At the PBE0-D3(BJ)/SMD//B3LYP-D4 with no outer waters and a literature proton hydration energy level, the aqueous equilibrium [La(C2H7O7P2)(H2O)7]²⁺ ⇌ [La(C2H6O7P2)(H2O)6]⁺ + H2O + H⁺ (ligand, in any protonation state: 1-hydroxyethane-1,1-diphosphonate) (remark: the same calculation in ωB97M-V/SMD missed its lab check; the method's mean absolute error on like measurements is 4.1 log units) shows a −log₁₀ Ka (T = 25 °C) of 0.2.
At the rev-vdW-DF2//r2SCAN+rVV10 level, the removal of one surface atom as AsH3(g) on GaAs(110) surface carrying 3.0 adsorbed hydrogen atoms per nm², with no adsorbates beforehand (lateral cell area of 1.35 nm²) (remark: not checked against measurements; an upper bound) shows a ΔE_rem (minimum over sites found, any ligands supplied by the surface) of 1.97 eV.